Calculated properties

| compound | space group | theory | magnetic moment per atom [μB per atom] |
|---|---|---|---|
| orthorhombic NiMo2B2 | - | r²SCAN | 0.00 |
| Ru3TaH | Pm-3m, cubic | r²SCAN | 0.00 |
| GaPO4 | C222_1, orthorhombic | HSE06 | 0.00 |
| Rh2Mn5 | C2/m, monoclinic | r²SCAN | 0.00 |
| Hg4RaCs7Ge4Te16 | F222, orthorhombic | HSEsol | 0.00 |
| CoTaB2 | Pnma, orthorhombic | r²SCAN | 0.00 |
| Zn3Mg2SeS4 | I-4m2, tetragonal | r²SCAN | 0.00 |
| V4CaO9 | P4/n, tetragonal | r²SCANh | 0.00 |